compound, case, method, remark, ¹⁷O C_Q [MHz], EFG asymmetry parameter η
low-density amorphous structure of InGaZnO4 at 5.24 grams per cubic centimetre, "O atom (bonded to 2 In, 1 Ga and 1 Zn; 3.39 Å from the defect) at interstitial H (charge -1; as a hydroxyl; nearest metals Zn at 2.7 Å, In at 2.7 Å, Ga at 3.0 Å, Ga at 3.1 Å and In at 3.2 Å)", r²SCAN, "such values missed their lab check; a learned potential made the glass; metals trap two of the electrons, and in HSE06 such forms are almost never as stable as charge +1; includes a lasting rearrangement of the glass", -2.08, 0.66